DFT results

HSE06 hybrid DFT gives NbOF3 in Cm a calculated energy gap of 5.28 eV. r²SCAN+rVV10 predicts that GeTe in P63mc has a calculated energy gap of 0.86 eV. Experimentally, GeTe (R3m) has an optical gap of 0.8 eV (crystalline, approximate absorption edge, probably Burstein-shifted above the true gap).